Formula & Case & Theory & Remark & ⁶⁹Ga isotropic hyperfine coupling constant [MHz] & ⁶⁹Ga principal HFCC (smallest in magnitude) [MHz] & ⁶⁹Ga hyperfine tensor eigenvalue of second-largest magnitude [MHz] & Principal ⁶⁹Ga HFCC (largest in magnitude) [MHz] \\
\hline
amorphous GaZnO_x (Ga/Zn = 2/1) & Ga atom (neighbours O at 1.82, 1.88 and 1.94 Å; nearest metal Ga at 2.98 Å; 1.71 Å from the defect) with the most spin in its sphere at an O vacancy holding one H (charge 0; as H on metal; the missing O was bonded to 3 Ga; nearest metals Ga at 1.7 Å, Ga at 1.7 Å, Ga at 2.0 Å, Ga at 3.3 Å and Zn at 3.4 Å) & LAK on r2SCAN geometries & not checked against measurements; a learned potential made the glass; the isotropic part lacks core polarization; this form is never the stable one in HSE06 & 3209 & 3129 & 3132 & 3366 \\
InGaZnO4 (amorphous, low density, 5.53 g/cm³) & Ga atom (neighbours O at 1.84, 1.85, 1.85 and 1.86 Å; nearest metal Zn at 3.11 Å; 4.58 Å from the defect) at an O vacancy (charge +1; the missing O was bonded to 2 In, 1 Ga and 1 Zn; nearest metals Ga at 1.7 Å, Zn at 2.0 Å, In at 2.5 Å, In at 2.9 Å and Ga at 3.2 Å) & HSE06 on r2SCAN geometries & not checked against measurements; a learned potential made the glass; this method's Ga and In couplings were 30 to 70% too small in two measured radicals; the isotropic part lacks core polarization; this form is never the stable one in HSE06 & 102 & 97.0 & 98.0 & 113 \\
amorphous form of Ga2O3 & Ga atom (neighbours O at 1.83, 1.83, 1.91, 2.06 and 2.12 Å; nearest metal Ga at 3.11 Å; 5.07 Å from the defect) at an O vacancy holding one H (charge 0; as H on metal; the missing O was bonded to 3 Ga; nearest metals Ga at 1.6 Å, Ga at 2.0 Å, Ga at 2.1 Å, Ga at 3.3 Å and Ga at 3.4 Å) & HSE06 on r2SCAN geometries & not checked against measurements; a learned potential made the glass; this method's Ga and In couplings were 30 to 70% too small in two measured radicals; the isotropic part lacks core polarization; this form is never the stable one in HSE06 & 68.1 & 65.9 & 66.1 & 72.4 \\
amorphous In-Ga oxide (In:Ga = 1:5) & Ga atom (neighbours O at 1.85, 1.85, 1.89 and 2.19 Å; H at 1.69 Å; nearest metal Ga at 2.96 Å; 1.69 Å from the defect) at an O vacancy holding one H (charge 0; as H on metal; the missing O was bonded to 3 Ga; nearest metals Ga at 1.9 Å, Ga at 1.9 Å, Ga at 2.0 Å, Ga at 3.1 Å and Ga at 3.6 Å) & HSE06 on r2SCAN geometries & not checked against measurements; a learned potential made the glass; this method's Ga and In couplings were 30 to 70% too small in two measured radicals; the isotropic part lacks core polarization; this form is never the stable one in HSE06 & 156 & 148 & 149 & 172 \\
amorphous phase of In-Ga-Zn-O with 1:1:2 cation stoichiometry & Ga atom (neighbours O at 1.81, 1.83 and 1.84 Å; nearest metal Ga at 3.16 Å; 1.81 Å from the defect) with the most spin in its sphere at an O vacancy (charge +1; the missing O was bonded to 1 Ga and 3 Zn; nearest metals Ga at 1.8 Å, Zn at 2.1 Å, Zn at 2.2 Å, Zn at 2.2 Å and In at 2.9 Å) & HSE06 on r2SCAN geometries & not checked against measurements; a learned potential made the glass; it may ionize in a larger cell; this method's Ga and In couplings were 30 to 70% too small in two measured radicals; the isotropic part lacks core polarization; this form is never the stable one in HSE06 & 968 & 921 & 925 & 1059 \\
amorphous GaZnO_x (Ga/Zn = 1/1) & Ga atom (neighbours O at 1.82, 1.83, 1.84 and 1.88 Å; nearest metal Zn at 2.99 Å; 4.72 Å from the defect) at an O vacancy (charge +1; the missing O was bonded to 3 Ga; nearest metals Ga at 1.8 Å, Ga at 2.0 Å, Ga at 2.1 Å, Zn at 3.3 Å and Zn at 3.6 Å) & HSE06 on r2SCAN geometries & not checked against measurements; a learned potential made the glass; this method's Ga and In couplings were 30 to 70% too small in two measured radicals; the isotropic part lacks core polarization; this form is never the stable one in HSE06 & 61.6 & 59.0 & 59.2 & 66.5 \\
amorphous GaZnO_x (Ga/Zn = 5/1) & Ga atom (neighbours O at 1.90, 1.95, 1.96, 2.00, 2.02 and 2.05 Å; nearest metal Ga at 2.78 Å; 4.7 Å from the defect) at an O vacancy holding one H (charge 0; as H on metal; the missing O was bonded to 3 Ga; nearest metals Ga at 1.6 Å, Ga at 1.8 Å, Ga at 2.3 Å, Ga at 3.4 Å and Ga at 3.5 Å) & LAK on r2SCAN geometries & not checked against measurements; a learned potential made the glass; the isotropic part lacks core polarization; this form is never the stable one in HSE06 & 62.7 & 59.8 & 59.9 & 68.4 \\
amorphous phase of In-Ga-Zn-O with 1:3:2 cation stoichiometry & Ga atom (neighbours O at 1.81, 1.88, 1.92 and 1.92 Å; H at 2.00 Å; nearest metal Ga at 2.86 Å; 1.89 Å from the defect) at an O vacancy holding one H (charge 0; as H on metal; the missing O was bonded to 3 Ga; nearest metals Ga at 1.9 Å, Ga at 1.9 Å, Ga at 2.5 Å, Ga at 3.3 Å and Ga at 3.3 Å) & HSE06 on r2SCAN geometries & not checked against measurements; a learned potential made the glass; this method's Ga and In couplings were 30 to 70% too small in two measured radicals; the isotropic part lacks core polarization; this form is never the stable one in HSE06 & 63.5 & 59.9 & 60.1 & 70.6 \\
amorphous phase of In-Ga-Zn-O with 1:3:6 cation stoichiometry & Ga atom (neighbours O at 1.81, 1.84, 1.87 and 1.88 Å; nearest metal Zn at 2.89 Å; 2.83 Å from the defect) at interstitial H (charge 0; as H on metal; nearest metals Zn at 1.7 Å, Zn at 1.7 Å, Ga at 2.8 Å, Zn at 2.8 Å and Zn at 3.1 Å) & HSE06 on r2SCAN geometries & a learned potential made the glass; the structure isn't a minimum in HSE06; this method's Ga and In couplings were 30 to 70% too small in two measured radicals; the isotropic part lacks core polarization; this form is never the stable one in HSE06 & -32.1 & -31.6 & -32.0 & -32.6 \\
amorphous phase of In-Ga-Zn-O with 1:4:1 cation stoichiometry & Ga atom (neighbours O at 1.86, 1.86, 1.93, 1.95 and 1.98 Å; nearest metal In at 2.99 Å; 2.12 Å from the defect) at an O vacancy (charge +1; the missing O was bonded to 1 In and 3 Ga; nearest metals Ga at 1.8 Å, Ga at 2.1 Å, Ga at 2.5 Å, In at 2.5 Å and Ga at 3.2 Å) & DFT (r2SCAN) & not checked against measurements; a learned potential made the glass; this method's Ga and In couplings were 30 to 70% too small in two measured radicals; the isotropic part lacks core polarization; this form is never the stable one in HSE06 & 4.7 & 1.2 & 1.7 & 11.2 \\